r²SCAN+rVV10 run on vitreous HfAl2O5, reaction Hf-O + NH3 → Hf-NH2 + H-O of one molecule with one Hf-O bond, at a typical 2.12 Å Hf–O bond (attacked Hf with CN = 6 to O, leaving O bound to 2 Al + 1 Hf, angles 117° and 132° to the bond), initial state with the molecule next to it (remark: a learned potential made the glass; other bonds change too) finished: distance between the attacked Hf and the leaving O = 2.12 Å, Hf–N distance (attacked atom to the molecule's N) = 3.33 Å, internuclear distance r from the transferred H to the N of the attacking molecule = 1.02 Å, distance d(O–H) between the leaving and transferred atoms = 2.59 Å